Simulation summary

LAK on r²SCAN geometries gives Nb-doped In2O3 (Ia-3, 9.5×10²⁰ cm⁻³, 3.12% of In sites substituted) (periodic supercell, dopant charge state q = 0, site next to 6 O, undoped r2SCAN cell parameters, site point group 2, SOC not included) (remark: not checked against measurements) a calculated forbidden energy gap of the dopant-free host of 1.913 eV. TASK on r²SCAN geometries predicts that β-Ga2O3 (C2/m) with Cl on 5.56% of the O sites (3.2×10²¹ cm⁻³) (periodic array of neutral dopants, site beside 3 Ga (1 of them tetrahedral), at the undoped r2SCAN lattice, no spin-orbit coupling) (remark: not checked against measurements) has a calculated forbidden energy gap of the dopant-free host of 4.060 eV.